PBEsol gives ZrCuZn2 (space group F-43m) (on the lattice of ZrAuZn2) (remark: doubtful) a bulk resistivity at room temperature of 29 μΩ cm.

r²SCAN gives Ni3GaSi2 (space group P6/mmm) a bulk resistivity at room temperature of 12 μΩ cm.